Computed values

We ran optB88-vdW//rev-vdW-DF2 on TiCl<sub>2</sub> adsorbed on silicon-terminated C54-TiSi<sub>2</sub>(111) after deposition of 13.2 at./nm² of silicon (surface cell area 1.36 nm²) (remark: the same calculation in rev-vdW-DF2 missed its lab check on clean surfaces; the search may have missed a lower arrangement of the layer) and found that its E<sub>form</sub> (ref. Ti(s), HCl(g), H<sub>2</sub>(g)) is -3.98 eV.